Formula	Space group	Theory	Result
RbRuAs	P4/nmm, no. 129	r2SCAN+rVV10	net magnetic moment μ 0.00 μB per atom
GeWO4	P2/c	r2SCAN+rVV10	formation energy from the elements -1.89 eV/atom
Sn2PN3	Cmc2_1, no. 36	r²SCAN	density ρ 5.64 g cm⁻³; energy relative to competing phases 244 meV per atom; atomization energy per atom 4.07 eV/atom; total density of states (TDOS) at EF 0.11 per eV per atom
BaBr2F	C2/c	r2SCAN+rVV10	density ρ 4.73 g cm⁻³; energy relative to competing phases 34 meV per atom; atomization energy per atom 4.09 eV/atom